First-principles data

CaLaSi2 (space group Amm2)
functional: PBEsol
enthalpy of formation: -0.7 eV per atom

AuLa₂O₂ (space group #139)
functional: OFR2
enthalpy of formation: -2.7 eV per atom

AlNi₄As₃ (space group #187)
functional: LDA
remark: doubtful: it includes the strain energy of another functional's geometry
enthalpy of formation: -0.4 eV per atom

ZnRhPt₂ (space group #25)
functional: PBEsol
enthalpy of formation: -0.2 eV per atom

Y₂O₃ (space group #194)
functional: PBEsol
enthalpy of formation: -3.6 eV per atom
measured: Y2O3 (Ia-3): formation enthalpy = -1900 kJ/mol (298 K)

HfZr3Ge2N2 (space group P3m1)
functional: HSE06
remark: doubtful: it includes the strain energy of another functional's geometry
enthalpy of formation: -1.2 eV per atom

Rb2In4IClBr4 (space group Cmmm)
functional: LDA
enthalpy of formation: -1.1 eV per atom

Lu4InGaN6 (space group P2/m)
functional: rev-vdW-DF2
remark: doubtful: it includes the strain energy of another functional's geometry
enthalpy of formation: -1.3 eV per atom

Mg2ZrZn6 (space group P6/mmm)
functional: SevenNet-l3i5 (machine-learned potential)
enthalpy of formation: -0.2 eV per atom

Ru₂Ge (space group #71)
functional: r2SCAN
enthalpy of formation: 0.1 eV per atom

CdO (space group #160)
functional: LDA
remark: doubtful: it includes the strain energy of another functional's geometry
enthalpy of formation: -1.2 eV per atom
measured: CdO (cubic, Fm-3m): formation enthalpy = -258.4 kJ/mol (298 K)

TiNb₂Mg₂ (space group #139)
functional: PBEsol
enthalpy of formation: 0.1 eV per atom

Rh₅W (space group #189)
functional: LDA
enthalpy of formation: -0.2 eV per atom

Rb₂SiF₂Cl₄ (space group #12)
functional: WC
remark: doubtful: it includes the strain energy of another functional's geometry
enthalpy of formation: -2.1 eV per atom

AgLaSrSe₃ (space group #63)
functional: LDA
enthalpy of formation: -1.6 eV per atom

TaLuSe₄ (space group #13)
functional: MACE-MPA-0 (machine-learned potential)
enthalpy of formation: -1.0 eV per atom

ordered CdBr₀.₂₅Cl₁.₇₅ (space group #6)
functional: MS1
remark: doubtful: it includes the strain energy of another functional's geometry
enthalpy of formation: -1.1 eV per atom

Hf₂CSi (space group #194)
functional: mBEEF
enthalpy of formation: -0.8 eV per atom

Zn₂PtNiSr₄N₂ (space group #139)
functional: PBEsol
enthalpy of formation: -0.4 eV per atom

VNiP₂ (space group #194)
functional: HSE06
enthalpy of formation: -0.7 eV per atom

ordered Sc₀.₈In₀.₂N (space group #87)
functional: PBEsol
enthalpy of formation: -1.6 eV per atom

Zr₃Mg₂SrN₆ (space group #12)
functional: PET-OMAD-S (machine-learned potential)
enthalpy of formation: -1.4 eV per atom

La4YSi2O12 (space group Cm)
functional: HSE06
enthalpy of formation: -3.2 eV per atom

Bi₃InTl₃Ba₄As (space group #8)
functional: PBEsol
enthalpy of formation: -0.6 eV per atom